Crystal; Case; Functional; Remark; Result
beta1-Mg3In; r2SCAN-relaxed structure; r2SCAN + Boltzmann transport with a constant mean free path; not checked against measurements; "transverse Lorentz-force magnetoresistance Δρ/ρ (mean over three axes, B × MFP = 100 T nm) 7.2 %; transverse Lorentz-force magnetoresistance Δρ/ρ (mean over three axes, B × MFP = 1000 T nm) 110 %; orbital LMR at B × MFP = 100 T nm (mean of three axes) 4.1 %; orbital LMR at B × MFP = 1000 T nm (mean of three axes) 48 %"
the gas-phase dissociative ionization e⁻ + Zn(NH2) → Zn + NH2⁺ + 2 e⁻; -; CCSD(T)//ωB97X-D3(BJ); not checked against measurements; 0 K thermochemical limit for the reaction 12.18 eV